DFT results

Calculations on Ga at the Ca position (Ga(Ca)) in CaF2 [Fm-3m, No. 225] with HSE (remark: this charge state isn't settled) yield a Ga–F nearest-neighbour bond length for charge +1 of 1.85 Å, a Ga off-site displacement, q = +1 of 0.01 Å, a Ga–F nearest-neighbour bond length for charge -1 of 2.54 Å, a Ga off-site displacement, q = -1 of 0.01 Å, a Ga–F nearest-neighbour bond length for charge -4 of 2.46 Å and a Ga off-site displacement, q = -4 of 1.00 Å.